DFT-r2SCAN run on Sr₃Mg₈Rh₄(110) surface in #225 finished: surface energy γ = 0.84 J/m²
DFT-r2SCAN run on Ta₂Be₁₇(10-10) surface in #166 finished: surface energy γ = 2.76 J/m²
DFT-r2SCAN run on LaNiO₃(11-20) surface in #167 finished: surface energy γ = 1.29 J/m²
DFT-r2SCAN run on Ta₁₉Pt₃Zn₈(010) surface in #8 finished: surface energy γ = 2.32 J/m²
DFT-r2SCAN run on Zr₂Si₃(103) surface in #51 finished: surface energy γ = 1.73 J/m²
DFT-r2SCAN run on CuMgHgAlTe₄(110) surface in #82 finished: surface energy γ = 0.32 J/m²
DFT-r2SCAN run on Ta3Cr3C in Fd-3m, (110) surface, no spin finished: surface energy γ = 3.42 J/m²
DFT-r2SCAN run on Zr2CrAl3 in R-3m, (10-11) surface finished: surface energy γ = 1.74 J/m²
r²SCAN+rVV10 run on In₃₁Bi₂₉O(110) surface in #8 finished: surface energy γ = 0.52 J/m²
r²SCAN+rVV10 run on HgZn₄BeTe₆(103) surface in #113 finished: surface energy γ = 0.42 J/m²
DFT-r2SCAN run on In5Al7S18 in P1, (10-1) surface finished: surface energy γ = 0.49 J/m²
DFT-r2SCAN run on K₁₆B₈O₂₁(10-1) surface in #1 finished: surface energy γ = 0.45 J/m²